At the RPBE//rev-vdW-DF2 level, the reaction Ti(CH3)(Cp)* → Ti(CH3)* + (Cp)* on Si-terminated C49-TiSi2(021) (axes a < c < b) (remark: this method puts whole depositions too far uphill) shows a reaction energy with each species adsorbed separately of 1.07 eV.
At the scalar-relativistic PBE0 level, the isolated neutral Pd–Re diatomic system (zero of energy at infinitely separated atoms, lowest electronic state obtained) (remark: not checked against measurements; lacks spin-orbit coupling, which matters here) shows a V(r = 1.8 Å) of 3.570 eV, a V(r = 2 Å) of -0.272 eV and a V(r = 2.2 Å) of -1.654 eV.
According to DFT-r2SCAN, an O atom (bonded to 1 Ga and 2 Zn; 3.84 Å from the defect) at interstitial H (charge +1; as a hydroxyl; nearest metals Ga at 2.5 Å, Ga at 2.5 Å, In at 2.6 Å, Ga at 2.7 Å and In at 3.1 Å) in amorphous phase of In-Ga-Zn-O with 2:2:1 cation stoichiometry (remark: such values missed their lab check; a learned potential made the glass) has an electric quadrupole coupling constant C_Q of the O-17 nucleus of 5.31 MHz and an EFG asymmetry parameter η of 0.63.
At the optB88-vdW//PBE0-D3(BJ) level, the gas-phase reaction Si2H6 → 2 SiH3 (remark: not checked against measurements) shows a molar enthalpy of reaction at 298 K of 300.2 kJ mol⁻¹.
According to rev-vdW-DF2 on r2SCAN+rVV10 geometries, one H2O molecule in amorphous SiOₓ with x = 1.75 (modelled as Si40O70) (at one cell's lowest site, centred 2.82 Å from the nearest atom of the undisturbed glass, closest contact H to O 2.11 Å) (remark: not checked against measurements; the glass is a bond-switching model) has a solution energy (relative to the free gas, negative if bound) of -0.53 eV.
At the harmonic transition-state theory on optB88-vdW//rev-vdW-DF2 level, the surface reaction MoO₂(NH₃)Cl₂(ads) → MoO₂Cl₂(ads) + NH₃(ads) on Mo/N-terminated β-Mo₂N(001) (remark: the same calculation in rev-vdW-DF2 missed its lab check on barriers) shows a log10 k_f(200 °C) in s⁻¹ of 5.0, a log10 k_f(300 °C) in s⁻¹ of 6.5 and a log10 k_f(400 °C) in s⁻¹ of 7.6.
At the r2SCAN+rVV10//rev-vdW-DF2 level, the CH₂N adsorbate on Ir(111) (remark: the same calculation in rev-vdW-DF2 missed its lab check) shows a formation energy w.r.t. CH₄(g) + NH₃(g) + H₂(g) of 1.06 eV.
At the PBEsol ΔSCF on r2SCAN+rVV10 geometries level, a C atom (bonded to H, O and C, and to O of the surface) of intact adsorbed butanal on hydroxylated monoclinic HfO2(-111), with 2.3 terminal OH and 2.3 bridging OH per nm² (coverage 0.76 per nm²) (remark: not checked against measurements; a bond of the surface opens) shows a core-level C 1s binding-energy shift (relative to C bonded to H, O and C in gaseous butanal) of -1.38 eV.
At the HSE06-D3(BJ)//r2SCAN+rVV10 level, the reaction C6H11O* + H2 → C6H12O + H* at a full inhibitor layer of 3-hexyne (bound by hexyne + H* → C6H11*; 2.8 per nm²) on Cu2O(100) with 5.6 bridging OH per nm² (a model of copper's native oxide) (1.43 nm² cell) (remark: r2SCAN+rVV10 missed its lab check on layers' densities and losses; the gaseous product is hardly bound there) shows a ΔE_rxn (separated reactants → adsorbed products) of 0.76 eV.
According to HSE06 (relaxed in HSE06), substitutional N on the O site in amorphous Ga-Zn-O (Ga:Zn = 1:5) (at an O position whose bonds to Zn were 1.90, 1.95, 1.99 and 2.06 Å long before the defect was created) (remark: a learned potential made the glass; not checked against measurements, and a related check on crystals missed; the RPA puts such levels lower in energy; one site in one model) has a trap depth E_c − E_t (+/−) of 1.25 eV.
At the r2SCAN+rVV10//rev-vdW-DF2 level, the elementary step *Al(CH₃)₂ + *MoO₂Cl₂ → *Al(CH₃)₂Cl + *MoO₂Cl on the Mo(110) surface (remark: the same calculation in rev-vdW-DF2 missed its lab check; only an estimate, as no saddle converged) shows an activation energy relative to the separately adsorbed reactants of 0.37 eV.
At the r2SCAN+rVV10 level, (cyclopentadienyl)tris(dimethylamido)hafnium adsorbed on a full inhibitor layer of (dimethylamino)trimethylsilane (bound by SiMe3(NMe2) → SiC5H14N* + ½ H2; 2.0 per nm²) on bare W(110) (1.48 nm² cell) (remark: not checked against measurements) shows a molecular E_ads, negative for exothermic adsorption of -0.68 eV.
According to BEEF-vdW on rescaled rev-vdW-DF2 geometries, Ga in place of one Nb atom 1.2 Å below the Si-terminated NbSi2(10-12) surface (remark: the same calculation in rev-vdW-DF2 missed its lab check on pure metals) has a formation energy of substitutional Ga at the Nb site relative to GaH₃(g) − 3/2 H₂(g) and Nb(s) of 0.39 eV and an energy of the impurity at this site relative to the same kind of site 4.1 Å deep (negative means more stable here) of -2.21 eV.
At the HSE06 on r2SCAN+rVV10 geometries level, wz-AlN with a cation-site Y concentration of 8.33% ((0001) film, equibiaxial strain 0%, one SQS realization, cell contents Al₄₄Y₄N₄₈) (remark: this method missed its lab check) shows a calculated band gap (counting any defect levels) of 4.96 eV.
At the harmonic transition-state theory on optB88-vdW//rev-vdW-DF2 level, the reaction CH2C(C)CC* → CH2CCC* + C* on Ru(0001) (remark: the same calculation in rev-vdW-DF2 missed its lab check on barriers) shows a log10 k_f(200 °C) in s⁻¹ of 1.3, a log10 k_f(300 °C) in s⁻¹ of 3.5, a log10 k_f(400 °C) in s⁻¹ of 5.0 and a log10 of the reverse rate constant in s⁻¹ at 300 °C, per site at unit coverages of 1.2.
At the r2SCAN on r2SCAN+rVV10 geometries level, an O atom (in C5H11O2; bonded to H and C) of reacted tBuCOOH (turned into C5H11O2 (with H from the slab, on Si)) on H:Si₀.₅Ge₀.₅(100)-(2×1) with both atoms of every dimer singly H-terminated (at a coverage of 0.82/nm²) (remark: one random arrangement of the alloy; other products may be lower) shows an O Bader charge (ground state) of -1.21 e, a net Bader charge of the core-ionized oxygen atom, core-hole charge included of -0.79 e and a number of electrons gained by the adsorbate on core-hole formation from Bader analysis, which overestimates the charge transfer of 0.15.